Q: What does transition-state theory on rev-vdW-DF2//r2SCAN+rVV10 give for the reaction Si-H* + MoF6 → Si-F* + MoHF5 on β-Si<sub>3</sub>N<sub>4</sub>(0001) with 6.0 Si-H/nm² and 6.0 NH/nm² (1.50 nm² surface unit cell, gas-phase pressure of 10 Pa) (remark: this method missed its lab check on sticking probabilities; includes a rearrangement of the surface; the adsorbed molecule has a nearly broken bond)?
A: The Arrhenius E<sub>a</sub> of the reaction from the adsorbed state at 250 °C is 1.56 eV and the log10[k(250 °C)/s⁻¹] for the adsorbed precursor state reacting is -3.6.

Q: What does transition-state theory on optB88-vdW//r2SCAN+rVV10 give for the reaction O-[C6H11]* + HfCl4 → O-HfCl3* + [C6H11]Cl at a full inhibitor layer of 3-hexyne (bound by hexyne + H* → C6H11*; 3.1 per nm²) on O-terminated TiN(111) with 1 ML O on the sites of the next N layer and H on 1/3 of the O atoms (1.62 nm² surface unit cell, gas-phase pressure of 10 Pa) (remark: not checked against measurements; from a constrained structure, not a true saddle; with estimated vibrations)?
A: The log10[k(250 °C)/s⁻¹] for the adsorbed precursor state reacting is -31.5.